DFT results

When rhombohedral MgSnF$_6$ in R$\bar{3}$ (element: Sn) is calculated with r2SCAN, harmonic, the RMS displacement of Sn along one axis at 298 K (r2SCAN) is 0.079 angstrom.